DFT results

LDA gives perovskite-structured NaTaO$_{3}$ ((001)-oriented film under +1% biaxial strain, space group P21/m, pseudocubic setting with a ≤ b) (remark: not checked against measurements) a unit cell parameter a of 3.885 Å, a b lattice parameter of 3.885 Å, a lattice constant c of 3.833 Å, a formula-unit volume of 57.85 Å3, an average M–X–M angle between connected octahedra of 156.6 degrees and a largest deviation of α, β or γ from 90° of 0.7 degrees.

DD-PBE0 gives interstitial H in amorphous In-Zn oxide (In:Zn = 1:1) (remark: a learned potential made the glass; not checked against measurements; only 6 of 28 sites gave a value; in r2SCAN it would probably ionise first at some sites; a larger cell would probably lower r2SCAN's barrier at most sites) a σ$_{sites}$ of the minimum single-hop barrier for H moving from a metal to a hydroxyl, q = -1 of 0.20 eV.